Calculated properties

Q: What does TASK give for interstitial H at the interfaces of Si3N4 on both polar surfaces of Al0.25Ga0.75N (inside the a-Si3N4 film, 5.4 Å from its boundary with nitrogen-face Al0.25Ga0.75N(000-1) (interface no. 2), bonding partners 1 N at net charge +1, 1 Si at net charge -1) (remark: one site in one model; not converged with the cell's size; the same calculation in HSE06 missed its lab check)?
A: The (+1/-1) charge transition level above the VBM of Al0.25Ga0.75N is 2.96 eV.